Q: What does r2SCAN+rVV10 give for a surface As atom (bonded to H, As and 2 Ga; 0.4 Å below the surface's top heavy atom; one of 4 alike) of GaAs(100)-(2×2), ending in As dimers with one H each?
A: The bond length d(As-H) is 1.51 Å, the length of the As–As bond is 2.49 Å and the bond length d(As-Ga) is 2.51 Å.